Simulation summary

Au2Co2Zr5 (Cmce)
functional: r2SCAN
spectral reflectance R(λ) at 450 nm: 56 %
spectral reflectance R(λ) at 550 nm: 55 %
spectral reflectance R(λ) at 633 nm: 57 %
spectral reflectance R(λ) at 650 nm: 58 %

In2Pd3Ti (P4/mmm)
functional: r2SCAN
spectral reflectance R(λ) at 450 nm: 45 %
spectral reflectance R(λ) at 550 nm: 53 %
spectral reflectance R(λ) at 633 nm: 60 %
spectral reflectance R(λ) at 650 nm: 61 %

Li3La3InSi2 (P-62m)
functional: r2SCAN
spectral reflectance R(λ) at 450 nm: 53 %
spectral reflectance R(λ) at 550 nm: 53 %
spectral reflectance R(λ) at 633 nm: 50 %
spectral reflectance R(λ) at 650 nm: 51 %

Al2Au2CaBa (P-3m1)
functional: r2SCAN
spectral reflectance R(λ) at 450 nm: 63 %
spectral reflectance R(λ) at 550 nm: 71 %
spectral reflectance R(λ) at 633 nm: 68 %
spectral reflectance R(λ) at 650 nm: 67 %

SnPtMg4 (C2/c)
functional: r2SCAN
spectral reflectance R(λ) at 450 nm: 65 %
spectral reflectance R(λ) at 550 nm: 64 %
spectral reflectance R(λ) at 633 nm: 65 %
spectral reflectance R(λ) at 650 nm: 65 %

Nb2Ni3B2 (Cmmm)
functional: r2SCAN
spectral reflectance R(λ) at 450 nm: 53 %
spectral reflectance R(λ) at 550 nm: 56 %
spectral reflectance R(λ) at 633 nm: 58 %
spectral reflectance R(λ) at 650 nm: 59 %

Ga6Ir7Zr4 (Im-3m)
functional: r2SCAN
spectral reflectance R(λ) at 450 nm: 60 %
spectral reflectance R(λ) at 550 nm: 54 %
spectral reflectance R(λ) at 633 nm: 55 %
spectral reflectance R(λ) at 650 nm: 55 %

Cu2Ni4La3 (C2/m)
functional: r2SCAN
spectral reflectance R(λ) at 450 nm: 57 %
spectral reflectance R(λ) at 550 nm: 57 %
spectral reflectance R(λ) at 633 nm: 58 %
spectral reflectance R(λ) at 650 nm: 59 %

SnAu3Ba (P4/nmm)
functional: r2SCAN
spectral reflectance R(λ) at 450 nm: 49 %
spectral reflectance R(λ) at 550 nm: 50 %
spectral reflectance R(λ) at 633 nm: 56 %
spectral reflectance R(λ) at 650 nm: 57 %

Bi2InHf (R-3m)
functional: r²SCAN+rVV10
spectral reflectance R(λ) at 450 nm: 63 %
spectral reflectance R(λ) at 550 nm: 63 %
spectral reflectance R(λ) at 633 nm: 63 %
spectral reflectance R(λ) at 650 nm: 63 %

Ga2Au2Ni3 (R-3m)
functional: r2SCAN
spectral reflectance R(λ) at 450 nm: 40 %
spectral reflectance R(λ) at 550 nm: 54 %
spectral reflectance R(λ) at 633 nm: 60 %
spectral reflectance R(λ) at 650 nm: 61 %

PdMg3Ca (Cmmm)
functional: r2SCAN
spectral reflectance R(λ) at 450 nm: 69 %
spectral reflectance R(λ) at 550 nm: 73 %
spectral reflectance R(λ) at 633 nm: 76 %
spectral reflectance R(λ) at 650 nm: 76 %